Calculated properties

According to PBEsol, the (010) surface of ordered Hf$_{0.5}$Ti$_{1.5}$N (Amm2) (7.0 Å thick film) has an average nearest-neighbor distance ⟨d$_{NN}$⟩ of 2.051 angstrom, a height difference between the highest and lowest nuclei in the film of 5.984 angstrom and a shortest interatomic distance of 1.984 angstrom.
At the PET-OMAD-S (machine-learned potential) level, BiAs (C2/m) shows an enthalpy of formation of 0.0 eV per atom.
At the rev-vdW-DF2 level, a neutral tin-site vacancy in Sc$_2$SnTe$_4$ (R$\bar{3}$m) (calculated in a cell of 28 atoms) (remark: doubtful) shows a theoretical widest DOS gap near the Fermi level E$_F$ of 0.523 eV.
At the PBE level, substitutional rubidium on the cesium site in CsLiO$_4$S (P6$_3$) (1 of 4 replaced) shows a unit-cell parameter a of 5.466 angstrom, a cell length c of 9.026 angstrom, an average bond length at the dopant site (9 nearest neighbors) of 3.158 angstrom and a relative variation of the volume per atom of -1.681 %.
According to MACE-MPA-0+D3(BJ) (machine-learned potential), I$_2$SSb$_2$Se (Pmc2$_1$) has a bulk modulus B of 22 GPa.
According to PBEsol, C14 Laves phase CaLi2 (P63/mmc) has a density of states within about 0.4 eV of the Fermi energy of 0.711 states/eV per atom.
At the PBEsol level, the (100) surface of CdAl2 (Immm) (4.3 Å film) (remark: doubtful) shows a density of states within about 0.2 eV of the Fermi energy of 0.531 states/eV per atom.
At the r²SCAN+D3(BJ) level, the (11$\bar{2}$0) surface of NSr$_2$ (R$\bar{3}$m) (9.5 Å thick film) (remark: doubtful: it includes the strain energy of another functional's geometry) shows an E$_{surf}$ of 0.8 J/m2.